LDA predicts that GaB3Sb4 (P-43m) (remark: doubtful: the k-mesh, or the interpolation on it, may be too coarse) has a Vickers hardness (empirical estimate) of 8.581 GPa, a longitudinal speed of sound in a polycrystal of 5.195 km/s, a transverse speed of sound in a polycrystal of 3.036 km/s and an elastic Debye temperature of 370.3 K. WC predicts that a (001) slab of VO2 (Pnma) (16.8 Å thick film) has a net magnetic moment of 0.3 μB/atom. revTPSS predicts that the point defect V_S⁰ (next to 2 Mo and 1 Nb) in NbWMo2S8 (Pmm2) (supercell size: 24 atoms) has a density of states within about 0.4 eV of the Fermi level of 0.239 states/eV per atom. BLYP gives a (11-20) slab of ordered PbSe0.5Te0.5 (R-3m) (6.6 Å thick film) a surface energy of 0.4 J/m2. PBE+D3(BJ) gives a sheet of ZrSnS4 (P2/m) (3 layers) an electron affinity of 6.4 eV. HSE06@PBE gives a (110) slab of ordered Hf0.5Zr0.5O2 (I41/a) (7.2 Å thick film) an electron affinity of 1.7 eV. WC gives Mg3CdZn2O6 (P3m1) a theoretical widest gap near the Fermi level of 0.974 eV and a theoretical gap between filled and empty levels of 0.974 eV. PBE predicts that the point defect Sb_Te (site 3 of 6) in Hg2ZnTe3 (P1) (1-in-12 replacement) (remark: doubtful: it includes the strain energy of another functional's geometry) has a substitution energy of 1.1 eV.